Computed values

Compound, Symmetry, Theory, Average volume per atom [Å3/atom]
Pt3SiH3, "P-3m1, trigonal", GGA-PBEsol, 10